Relaxed structures from a DFT study of the P vacancy at the In core of the Lomer edge dislocation in InP (F-43m)

They can include metastable forms and reference structures, such as a clean host or a free molecule. Learned potentials proposed many of the starting structures, and made any amorphous part.

The defect in the dipole's cell (In280P279, charge +1), relaxed in r2SCAN:
559
Lattice="20.6708 -20.9767 -2.0937 20.6722 20.9767 2.0832 0 0 16.707" pbc="T T T"
In 20.625 -18.773 -0.005
P 18.682 -17.198 -0.005
P 22.743 -17.227 -0.006
In 21.25 -12.767 -0.006
In 25.381 -12.784 -0.007
In 17.2 -12.64 -0.005
In 13.129 -12.442 -0.004
P 23.332 -11.253 -0.007
P 27.52 -11.305 -0.008
P 19.274 -11.194 -0.005
P 11.022 -11.088 -0.003
P 15.227 -11.09 -0.005
In 8.95 -6.918 -0.005
In 13.094 -6.918 -0.006
In 17.194 -6.834 -0.007
In 21.215 -6.749 -0.008
In 25.364 -6.734 -0.008
In 29.586 -6.652 -0.008
In 33.801 -6.652 -0.009
P 11.022 -5.535 -0.01
P 6.929 -5.436 -0.007
P 15.115 -5.436 -0.008
P 19.14 -5.24 -0.011
P 23.246 -5.228 -0.008
P 27.422 -5.176 -0.008
P 35.965 -5.176 -0.01
P 31.694 -5.061 -0.009
In 9.647 -1.241 0.017
In 12.397 -1.241 0.017
In 5.601 -0.936 -0.043
In 16.443 -0.936 -0.046
In 1.511 -0.787 -0.006
In 20.533 -0.787 -0.011
In 24.717 -0.743 -0.008
In 38.67 -0.743 -0.012
In 28.981 -0.649 -0.008
In 34.407 -0.649 -0.01
P 20.191 -20.213 2.089
In 23.098 -15.772 2.091
In 18.986 -15.738 2.085
P 25.251 -14.293 2.083
P 21.091 -14.238 2.086
P 17.108 -14.071 2.085
In 19.294 -9.751 2.085
In 23.363 -9.756 2.084
In 27.541 -9.778 2.09
In 11.022 -9.687 2.086
In 15.217 -9.689 2.085
P 8.923 -8.318 2.086
P 13.121 -8.317 2.085
P 17.271 -8.249 2.085
P 21.315 -8.22 2.084
P 25.446 -8.246 2.085
P 29.623 -8.203 2.082
In 11.022 -4.147 2.086
In 7.046 -4.032 2.086
In 14.998 -4.032 2.085
In 18.939 -3.793 2.084
In 23.042 -3.748 2.083
In 27.278 -3.667 2.082
In 36.11 -3.667 2.08
In 31.694 -3.513 2.081
P 9.064 -2.598 2.086
P 12.98 -2.599 2.086
P 5.215 -2.317 2.087
P 16.829 -2.317 2.084
P 20.91 -2.234 2.083
P 25.067 -2.211 2.082
P 38.32 -2.211 2.079
P 29.374 -2.116 2.081
P 34.014 -2.116 2.08
In 7.633 1.655 2.087
In 14.411 1.655 2.084
In 4.01 2.162 2.088
In 18.035 2.162 2.083
In 22.09 2.203 2.083
In 26.135 2.249 2.082
In 37.253 2.249 2.079
In 29.923 2.762 2.08
In 33.464 2.761 2.08
P 6.215 3.694 2.087
P 15.829 3.693 2.084
P 19.972 3.75 2.084
P 24.034 3.778 2.083
P 27.824 4.081 2.081
P 35.563 4.081 2.08
P 31.694 4.479 2.081
In 8.892 8.068 2.086
In 13.153 8.067 2.085
In 17.335 8.192 2.084
In 21.467 8.21 2.083
In 25.516 8.336 2.081
In 29.587 8.535 2.081
P 11.022 9.608 2.085
P 15.196 9.671 2.084
P 19.384 9.723 2.083
P 23.442 9.782 2.081
P 27.489 9.887 2.081
In 25.522 14.142 2.079
In 17.353 14.243 2.083
In 21.501 14.228 2.081
P 19.47 15.749 2.081
P 23.576 15.736 2.076
In 11.022 4.912 3.774
P 8.88 6.484 4.149
P 13.164 6.484 4.148
In 20.687 -18.763 4.172
P 22.847 -17.257 4.17
P 18.719 -17.206 4.172
In 21.253 -12.766 4.175
In 25.387 -12.79 4.175
In 17.202 -12.64 4.174
In 13.129 -12.441 4.174
P 23.339 -11.256 4.173
P 27.547 -11.34 4.17
P 19.276 -11.194 4.175
P 11.022 -11.088 4.175
P 15.228 -11.09 4.174
In 8.95 -6.918 4.177
In 13.094 -6.918 4.176
In 17.195 -6.834 4.176
In 21.215 -6.749 4.175
In 25.365 -6.734 4.176
In 29.588 -6.653 4.172
In 33.8 -6.654 4.171
P 11.022 -5.535 4.181
P 6.929 -5.436 4.179
P 15.115 -5.436 4.178
P 19.141 -5.241 4.179
P 23.247 -5.228 4.175
P 27.423 -5.177 4.172
P 35.964 -5.177 4.17
P 31.694 -5.061 4.171
In 9.647 -1.24 4.154
In 12.397 -1.24 4.154
In 5.601 -0.936 4.217
In 16.443 -0.936 4.215
In 1.511 -0.786 4.182
In 20.533 -0.786 4.177
In 24.717 -0.742 4.173
In 38.67 -0.742 4.169
In 28.981 -0.649 4.171
In 34.407 -0.649 4.169
P 3.692 0.716 4.189
P 18.352 0.717 4.184
P 22.524 0.763 4.177
P 26.721 0.829 4.173
P 36.667 0.83 4.169
P 30.578 1.381 4.169
P 32.809 1.38 4.169
In 6.627 5.14 4.206
In 15.418 5.14 4.204
In 19.618 5.204 4.181
In 23.73 5.238 4.173
In 27.704 5.513 4.17
In 35.684 5.513 4.169
In 31.694 5.832 4.169
P 17.464 6.684 4.173
P 21.625 6.739 4.174
P 25.608 6.905 4.171
P 29.592 7.145 4.17
P 33.796 7.145 4.169
In 11.023 11.172 4.169
In 15.176 11.199 4.182
In 19.354 11.22 4.174
In 23.422 11.226 4.171
In 27.499 11.287 4.17
P 17.27 12.73 4.176
P 25.445 12.728 4.17
P 13.093 12.773 4.175
P 21.401 12.757 4.172
In 19.674 17.228 4.173
In 23.777 17.184 4.171
P 21.806 18.742 4.171
P 7.821 0.509 4.279
P 14.223 0.509 4.277
P 11.022 3.283 6.055
P 20.224 -20.208 6.26
In 23.117 -15.78 6.26
In 18.997 -15.74 6.261
P 25.276 -14.311 6.256
P 21.106 -14.247 6.259
P 17.115 -14.076 6.261
In 19.296 -9.751 6.264
In 23.366 -9.758 6.263
In 27.55 -9.798 6.262
In 11.022 -9.687 6.264
In 15.216 -9.689 6.264
P 8.923 -8.318 6.267
P 13.121 -8.317 6.266
P 17.271 -8.251 6.265
P 25.455 -8.257 6.262
P 21.317 -8.221 6.265
P 29.624 -8.21 6.259
In 11.022 -4.123 6.267
In 7.068 -4.019 6.264
In 14.977 -4.019 6.263
In 18.935 -3.792 6.276
In 23.036 -3.744 6.264
In 27.275 -3.665 6.26
In 36.113 -3.666 6.259
In 31.694 -3.511 6.259
P 9.072 -2.568 6.26
P 12.972 -2.568 6.26
P 5.221 -2.321 6.313
P 16.823 -2.321 6.31
P 20.903 -2.23 6.269
P 25.063 -2.21 6.263
P 38.325 -2.21 6.259
P 29.372 -2.115 6.26
P 34.016 -2.115 6.259
In 8.522 2.065 6.254
In 13.523 2.065 6.252
In 4.19 2.179 6.264
In 17.854 2.179 6.26
In 22.029 2.214 6.26
In 26.113 2.252 6.259
In 37.275 2.253 6.255
In 29.918 2.763 6.257
In 33.469 2.763 6.257
P 6.443 3.614 6.259
P 15.601 3.614 6.257
P 19.869 3.719 6.26
P 23.997 3.771 6.26
P 27.813 4.077 6.258
P 35.574 4.077 6.256
P 31.694 4.477 6.256
In 8.938 8.02 6.257
In 13.107 8.02 6.256
In 17.329 8.186 6.266
In 21.463 8.211 6.263
In 25.514 8.337 6.26
In 29.587 8.535 6.259
P 11.022 9.605 6.257
P 15.169 9.637 6.262
P 19.377 9.72 6.264
P 23.44 9.783 6.261
P 27.487 9.887 6.26
In 25.522 14.142 6.262
In 17.352 14.242 6.267
In 21.501 14.228 6.263
P 19.469 15.749 6.265
P 23.575 15.736 6.266
In 20.697 -18.761 8.348
P 22.855 -17.257 8.347
P 18.725 -17.207 8.348
In 21.26 -12.772 8.348
In 25.397 -12.805 8.347
In 17.205 -12.643 8.349
In 13.13 -12.445 8.35
P 27.559 -11.357 8.346
P 23.349 -11.266 8.347
P 19.282 -11.201 8.349
P 15.23 -11.095 8.35
In 25.364 -6.736 8.348
In 29.587 -6.655 8.347
In 33.801 -6.655 8.346
P 27.422 -5.177 8.348
P 35.965 -5.178 8.346
P 31.694 -5.062 8.346
In 9.654 -1.211 8.347
In 12.391 -1.212 8.347
In 20.484 -0.766 8.348
In 24.695 -0.735 8.347
In 38.693 -0.735 8.344
In 28.974 -0.645 8.346
In 34.415 -0.645 8.345
P 7.95 0.643 8.335
P 14.094 0.643 8.333
P 18.294 0.739 8.35
P 22.491 0.769 8.348
P 26.706 0.831 8.348
P 36.682 0.831 8.344
P 30.577 1.381 8.345
P 32.81 1.381 8.345
In 11.022 4.807 8.274
In 19.599 5.196 8.349
In 23.719 5.237 8.348
In 27.699 5.511 8.346
In 35.689 5.511 8.345
In 31.694 5.83 8.345
P 8.918 6.441 8.336
P 13.127 6.441 8.336
P 17.439 6.665 8.347
P 21.61 6.729 8.348
P 25.601 6.901 8.347
P 29.59 7.141 8.345
P 33.798 7.141 8.344
In 27.5 11.287 8.349
P 11.022 -11.093 8.35
In 8.954 -6.912 8.355
In 13.09 -6.911 8.354
In 17.186 -6.829 8.351
In 21.212 -6.746 8.354
P 11.022 -5.524 8.357
P 6.936 -5.429 8.355
P 15.108 -5.429 8.354
P 19.135 -5.239 8.364
P 23.245 -5.228 8.351
In 1.56 -0.766 8.353
In 5.73 -0.829 8.356
In 16.314 -0.829 8.353
P 3.75 0.739 8.354
In 6.649 5.109 8.354
In 15.396 5.108 8.351
In 11.023 11.164 8.35
In 15.167 11.178 8.354
In 19.35 11.218 8.354
In 23.421 11.226 8.351
P 17.261 12.72 8.353
P 25.445 12.726 8.351
P 13.092 12.766 8.352
P 21.399 12.755 8.353
In 19.68 17.232 8.353
In 23.782 17.184 8.363
P 21.814 18.746 8.357
P 20.224 -20.208 10.436
In 23.118 -15.781 10.435
In 18.997 -15.74 10.436
P 25.276 -14.311 10.437
P 21.106 -14.248 10.436
P 17.115 -14.077 10.437
In 19.293 -9.752 10.435
In 23.368 -9.762 10.432
In 27.55 -9.799 10.431
In 11.022 -9.691 10.438
In 15.215 -9.691 10.437
P 8.924 -8.32 10.439
P 13.119 -8.32 10.438
P 17.268 -8.251 10.437
P 25.455 -8.258 10.432
P 21.319 -8.228 10.435
P 29.624 -8.211 10.433
In 11.022 -4.106 10.439
In 7.067 -4.008 10.44
In 14.977 -4.008 10.439
In 18.897 -3.756 10.437
In 23.021 -3.738 10.434
In 27.268 -3.662 10.434
In 36.12 -3.662 10.432
In 31.694 -3.51 10.433
P 9.068 -2.556 10.439
P 12.976 -2.556 10.439
P 5.261 -2.267 10.44
P 16.783 -2.267 10.437
P 20.884 -2.219 10.436
P 25.051 -2.206 10.435
P 38.336 -2.206 10.431
P 29.368 -2.114 10.434
P 34.02 -2.114 10.432
In 8.518 2.019 10.44
In 13.526 2.019 10.438
In 4.209 2.19 10.441
In 17.835 2.19 10.437
In 22.019 2.215 10.436
In 26.108 2.253 10.435
In 37.28 2.254 10.432
In 29.918 2.763 10.434
In 33.469 2.763 10.434
P 11.022 3.235 10.439
P 6.461 3.612 10.44
P 15.583 3.611 10.438
P 19.86 3.719 10.437
P 23.991 3.769 10.436
P 27.811 4.076 10.434
P 35.576 4.076 10.433
P 31.694 4.476 10.433
In 8.95 7.998 10.439
In 13.095 7.998 10.439
In 17.319 8.171 10.437
In 21.456 8.204 10.437
In 25.51 8.334 10.435
In 29.586 8.531 10.434
P 11.023 9.598 10.439
P 15.157 9.619 10.438
P 19.367 9.71 10.437
P 23.434 9.776 10.436
P 27.486 9.882 10.435
In 25.53 14.148 10.437
In 17.352 14.24 10.44
In 21.505 14.231 10.442
P 19.471 15.749 10.441
P 23.581 15.737 10.452
In 20.687 -18.764 12.525
P 22.846 -17.258 12.524
P 18.719 -17.206 12.524
In 21.253 -12.767 12.521
In 25.388 -12.792 12.519
In 17.202 -12.642 12.524
In 13.129 -12.444 12.526
P 23.34 -11.259 12.522
P 27.547 -11.34 12.523
P 19.276 -11.196 12.523
P 11.022 -11.091 12.527
P 15.228 -11.093 12.525
In 8.954 -6.913 12.524
In 13.09 -6.912 12.522
In 17.186 -6.83 12.524
In 21.211 -6.747 12.517
In 25.361 -6.733 12.517
In 29.586 -6.652 12.519
In 33.801 -6.653 12.518
P 11.022 -5.524 12.521
P 6.936 -5.43 12.524
P 15.108 -5.43 12.523
P 19.135 -5.24 12.509
P 23.242 -5.227 12.518
P 27.421 -5.176 12.52
P 35.967 -5.177 12.518
P 31.694 -5.061 12.519
In 9.654 -1.212 12.532
In 12.391 -1.212 12.531
In 1.559 -0.767 12.529
In 5.729 -0.83 12.525
In 16.314 -0.829 12.522
In 20.485 -0.767 12.524
In 24.695 -0.735 12.523
In 38.693 -0.735 12.52
In 28.974 -0.645 12.522
In 34.415 -0.645 12.521
P 7.95 0.643 12.545
P 14.094 0.643 12.543
P 3.749 0.739 12.528
P 18.295 0.739 12.523
P 22.491 0.768 12.524
P 26.706 0.83 12.523
P 36.682 0.831 12.519
P 30.577 1.381 12.522
P 32.81 1.38 12.522
In 6.649 5.109 12.526
In 15.396 5.108 12.524
In 19.598 5.196 12.524
In 23.719 5.236 12.524
In 27.699 5.511 12.522
In 35.689 5.511 12.521
In 31.694 5.829 12.522
P 8.918 6.441 12.542
P 13.127 6.44 12.542
P 17.439 6.665 12.528
P 21.61 6.728 12.525
P 25.601 6.9 12.523
P 29.59 7.14 12.522
P 33.798 7.14 12.521
In 11.023 11.164 12.528
In 15.166 11.177 12.523
In 19.348 11.214 12.522
In 23.423 11.225 12.522
In 27.501 11.286 12.522
P 17.261 12.718 12.524
P 21.397 12.749 12.523
P 25.448 12.725 12.522
P 13.092 12.765 12.526
In 19.695 17.239 12.524
In 23.819 17.221 12.524
P 21.832 18.758 12.524
In 11.022 4.807 12.603
P 20.191 -20.214 14.608
In 23.098 -15.773 14.604
In 18.986 -15.739 14.612
P 25.252 -14.294 14.612
P 21.091 -14.239 14.61
P 17.108 -14.073 14.614
In 19.293 -9.751 14.612
In 23.362 -9.756 14.609
In 27.54 -9.778 14.602
In 11.022 -9.687 14.614
In 15.215 -9.69 14.612
P 8.923 -8.317 14.612
P 13.12 -8.317 14.611
P 17.27 -8.251 14.611
P 21.314 -8.22 14.608
P 25.445 -8.246 14.607
P 29.623 -8.203 14.609
In 11.022 -4.124 14.611
In 7.067 -4.02 14.615
In 14.977 -4.02 14.614
In 18.934 -3.793 14.598
In 23.036 -3.746 14.608
In 27.274 -3.665 14.609
In 36.113 -3.666 14.607
In 31.694 -3.512 14.609
P 9.072 -2.568 14.618
P 12.972 -2.569 14.618
P 5.221 -2.322 14.568
P 16.823 -2.322 14.565
P 20.903 -2.231 14.604
P 25.062 -2.21 14.608
P 38.325 -2.21 14.605
P 29.372 -2.116 14.609
P 34.016 -2.116 14.608
In 8.521 2.065 14.626
In 13.523 2.064 14.625
In 4.19 2.179 14.618
In 17.855 2.178 14.614
In 22.029 2.213 14.613
In 26.113 2.251 14.612
In 37.275 2.252 14.608
In 29.918 2.763 14.61
In 33.469 2.762 14.61
P 6.443 3.614 14.621
P 15.601 3.614 14.619
P 19.869 3.719 14.614
P 23.997 3.77 14.612
P 27.813 4.077 14.611
P 35.574 4.077 14.61
P 31.694 4.476 14.611
In 8.937 8.02 14.622
In 13.107 8.019 14.621
In 17.328 8.185 14.609
In 21.463 8.209 14.609
In 25.514 8.335 14.61
In 29.587 8.533 14.61
P 11.022 9.605 14.621
P 15.169 9.636 14.615
P 19.376 9.718 14.612
P 23.44 9.78 14.61
P 27.488 9.884 14.61
In 25.53 14.147 14.609
In 17.355 14.243 14.608
In 21.505 14.229 14.606
P 23.581 15.737 14.596
P 19.474 15.75 14.608
P 11.022 3.282 14.823
P 7.821 0.509 16.601
P 14.223 0.508 16.599
P 3.692 0.716 16.694
P 18.352 0.716 16.689
P 22.524 0.763 16.696
P 26.721 0.829 16.698
P 36.667 0.83 16.695
P 30.578 1.381 16.698
P 32.809 1.38 16.698
In 6.627 5.139 16.674
In 15.418 5.139 16.672
In 19.618 5.204 16.693
In 23.73 5.237 16.7
In 27.704 5.512 16.699
In 35.684 5.512 16.698
In 31.694 5.831 16.699
P 8.88 6.484 16.73
P 13.165 6.483 16.73
P 17.464 6.682 16.702
P 21.625 6.738 16.699
P 25.608 6.904 16.699
P 29.592 7.143 16.699
P 33.796 7.143 16.698
In 11.023 11.172 16.708
In 15.176 11.199 16.694
In 19.355 11.22 16.699
In 23.423 11.225 16.698
In 27.501 11.287 16.698
P 17.271 12.73 16.698
P 25.446 12.726 16.697
P 13.093 12.773 16.701
P 21.402 12.757 16.697
In 19.68 17.231 16.698
In 23.782 17.184 16.685
P 21.813 18.746 16.692
In 11.022 4.914 17.1
